Simulation summary

crystal	space group	case	method	remark	highest-frequency Γ mode without LO–TO splitting [cm⁻¹]	measured
orthorhombic In₂Ba	Imma	-1.5% equibiaxial strain in (001)	MACE-MPA-0 (machine-learned potential)	without LO-TO splitting	132	-
rhombohedral Ge₄SSeTe₂	R3m	4.5 GPa	PBEsol	without LO-TO splitting	233	-
Ca3AlO	Pm-3m	-1% uniaxial strain along [110]	PBEsol	doubtful: the k-mesh, or the interpolation on it, may be too coarse; without LO-TO splitting	289	-
monoclinic Sb₄S₄I₃Cl	Cm	-	rVV10	without LO-TO splitting	252	-
tetragonal Lu₂Ba₃O₇	I4/mmm	-	PET-MAD-S 1.6 (machine-learned potential)	without LO-TO splitting	555	-
trigonal SnGa₂Ni₂	P3̄m1	-	PBEsol	without LO-TO splitting	261	-
orthorhombic AlCuNi₂	Pmmm	-	MACE-MPA-0 (machine-learned potential)	without LO-TO splitting	294	-
orthorhombic Ag₂AcBS₄	I222	uniaxial [100] strain of -2.4%	PBEsol	without LO-TO splitting	645	-
Zr2NbAu	P4/mmm	-	HSE06	without LO-TO splitting	201	-
rhombohedral carbon (C)	R3̄m	ε = +3.6% along [0001], all other strain components zero	LDA	doubtful: the k-mesh, or the interpolation on it, may be too coarse; without LO-TO splitting	1612	unstrained C (diamond, Fd-3m): highest zone-centre phonon 1332 cm⁻¹ (single crystal, T2g, Raman)
HfFeNiSi2	I-4m2	-	PBEsol	without LO-TO splitting	529	-
tetragonal W₄La₂SiGe₃C₂	I4mm	uniaxial [110] strain of +0.8%	PET-MAD-S 1.6 (machine-learned potential)	without LO-TO splitting	739	-
rhombohedral Cd₃Mg₂S₃Te₂	R3m	-	PET-OMat-S+D3(BJ) (machine-learned potential)	without LO-TO splitting	370	-
BaCdO2	P3121	-	r2SCAN	without LO-TO splitting	551	-
rhombohedral HgCd₃Te₄	R3m	ε = +2.25% along [11̄00], all other strain components zero	PBEsol	doubtful: differences from other cells or methods may come from unequal k-meshes, smearings or other settings; without LO-TO splitting	150	-
orthorhombic AuRb₃Br₂	Immm	-	PBEsol	without LO-TO splitting	88	-
Ti4Co3Cu	Pmmm	+1.5% shear strain between [100] and [010]	EAM (force field)	without LO-TO splitting	306	-
hexagonal GaPt₂Hf	P6₃/mmc	-0.75% equibiaxial strain in (112̄0)	HSE06	without LO-TO splitting	233	-
tetragonal WTaTi₂N₄	I4/mmm	-	MACE-MPA-0 (machine-learned potential)	without LO-TO splitting	573	-
tetragonal BiIn₂Ni₄Ti₄Sb	I4̄	-	HSE06	without LO-TO splitting	265	-
trigonal SnCd₅S₅Te	P3m1	-	r2SCAN	without LO-TO splitting	256	-
rhombohedral Al₃Ga₅P₈	R3m	-	PBEsol	without LO-TO splitting	464	-
trigonal Zn₅Be₃S₇Se	P3m1	-	PET-MAD-S 1.6 (machine-learned potential)	without LO-TO splitting	648	-
monoclinic BiLi₂SbTe₄	P2/m	-	r2SCAN+D3(BJ)	without LO-TO splitting	211	-